Calculated properties

monoclinic In4Se5S3 (Cm) (Cm-type order, 40% pairs of dissimilar atoms) was studied in rVV10, where its total energy with respect to the Cm configuration with 44% unlike-atom pairs equals -3.243 meV per atom.
ZrGeO4 (I41/a) (+2.25% shear strain between [100] and [001]) was studied in rigid-ion Morse (force field), where its strain-induced change in total energy equals 1.488 meV per atom and its shear component of the stress tensor equals 2.003 GPa.